First-principles data

Task: estimate the AM05 result for Mn3Au3Sn2 (Amm2) (remark: doubtful: it includes the strain energy of another functional's geometry).
Answer: formation energy 0.2 eV per atom

Q: What does optB86b-vdW give for orthorhombic WHfO4 (No. 47) (remark: doubtful: it includes the strain energy of another functional's geometry)?
A: The formation energy is -2.8 eV per atom.

Task: estimate the LAK result for cubic KRbCrF6 (No. 216).
Answer: formation energy -3.0 eV per atom

Task: estimate the PBE result for milotaite (PdSbSe) (remark: doubtful: it includes the strain energy of another functional's geometry).
Answer: formation energy -0.3 eV per atom

Task: estimate the PBEsol result for ScBSe3 (I-4m2).
Answer: formation energy -0.7 eV per atom

Q: What does PBE+D3(BJ) give for a two-dimensional structure of monoclinic NdLaBr4 (No. 12) (1 ML)?
A: The formation energy is -2.0 eV per atom.

Q: What does PBE give for C49-titanium disilicide?
A: The formation energy is -0.6 eV per atom.
Experimentally, TiSi2 (orthorhombic, Fddd) has a formation enthalpy of -42.9 kcal/mol.

Q: What does rev-vdW-DF2 give for a two-dimensional structure of monoclinic CrMnP2S6 (No. 5) (1 ML)?
A: The formation energy is -0.4 eV per atom.

Q: What does SevenNet-l3i5 (machine-learned potential) give for 2H-copper gallium oxide (No. 194)?
A: The formation energy is -1.3 eV per atom.

Q: What does MACE-MPA-0 (machine-learned potential) give for triclinic K8TiPbO8 (No. 1)?
A: The formation energy is -1.8 eV per atom.

Q: What does MS2 give for In3Ga3As5Sb (Pm) (remark: doubtful: it includes the strain energy of another functional's geometry)?
A: The formation energy is -0.2 eV per atom.

Task: estimate the PBE+D3(BJ) result for a two-dimensional structure of triclinic diphosphorus trisulfide (No. 2) (1 ML).
Answer: formation energy -0.1 eV per atom

Task: estimate the r2SCAN result for trigonal Cs3Sr2PbCl9 (No. 164).
Answer: formation energy -2.3 eV per atom

Q: What does PBEsol give for monoclinic InGaAlBSb4 (No. 8) (remark: doubtful: it includes the strain energy of another functional's geometry)?
A: The formation energy is 0.2 eV per atom.

Task: estimate the PBE+D3(BJ) result for monoclinic NbWTa2S6Se2 (No. 6).
Answer: formation energy -1.0 eV per atom

Q: What does rev-vdW-DF2 give for FeCl3 (P312)?
A: The formation energy is -0.8 eV per atom.
Experimentally, FeCl3 (R-3) has a formation enthalpy of -399 kJ/mol, or -1.03 eV/atom (298 K).